Computed values

DFT-r2SCAN run on Co3NiP4 (Pm) finished: minimum Co–P interatomic distance = 2.17 angstrom, minimum Ni–P interatomic distance = 2.22 angstrom
DFT-HSE06 run on Li2AgSb (F-43m) finished: calculated energy gap = 0.8 eV
DFT-r2SCAN run on YZn2Si2 (I4/mmm) finished: minimum Si–Si interatomic distance = 2.36 angstrom, minimum Zn–Si interatomic distance = 2.51 angstrom, minimum Y–Si interatomic distance = 3.07 angstrom
DFT-r2SCAN run on PdAuAl2 (P4/mmm) finished: avg. Bader charge (Pd) = -1.81 e, avg. Bader charge (Au) = -1.81 e, avg. Bader charge (Al) = 1.81 e